Calculated properties

ωB97M-V//ωB97X-D3(BJ) predicts that the gas-phase dissociative ionization e⁻ + OH → O⁺ + H + 2 e⁻ (remark: not checked against measurements) has a thermochemical threshold at 0 K of 18.17 eV.
B2GP-PLYP-D3(BJ)//ωB97X-D3(BJ) predicts that the gas-phase dissociative electron attachment e⁻ + SiMe3(SH) → SiMe3 + SH⁻ (remark: not checked against measurements) has a thermochemical threshold at 0 K of 1.80 eV.
B2GP-PLYP-D3(BJ)//ωB97X-D3(BJ) gives the gas-phase ion-pair formation e⁻ + ZnHBr → ZnBr⁺ + H⁻ + e⁻ (remark: not checked against measurements) a thermochemical threshold at 0 K of 11.38 eV.
r2SCAN-D4//ωB97X-D3(BJ) gives the electron-induced loss of a singly charged oxygen cation from gas-phase MoO₂H₂ leaving neutral Mo(O)H₂ and 2 free electrons (remark: not checked against measurements) a thermochemical threshold at 0 K of 20.45 eV.
CCSD(T)//ωB97X-D3(BJ) predicts that the gas-phase dissociative ionization e⁻ + iPrCpH → iPrCp⁺ (rearranged) + H + 2 e⁻ (parent molecule: 1-isopropylcyclopentadiene) has a thermochemical threshold at 0 K of 10.58 eV.
r2SCAN-D4//ωB97X-D3(BJ) predicts that the reaction CI₂(g) + e⁻ → CI⁻(g) + I(g) (remark: not checked against measurements) has a thermochemical threshold at 0 K of 0.27 eV.
PBE0-D3(BJ)//ωB97X-D3(BJ) gives the gas-phase dissociative electron attachment e⁻ + ZnEt(NEtMe) → ZnEt⁻ + NEtMe (remark: not checked against measurements) a thermochemical threshold at 0 K of 2.09 eV.
r2SCAN-D4//ωB97X-D3(BJ) predicts that the gas-phase dissociative electron attachment e⁻ + Hdmae → (CH3)2NCH2CH2⁻ + OH (parent molecule: 2-dimethylaminoethanol) (remark: not checked against measurements) has a thermochemical threshold at 0 K of 3.71 eV.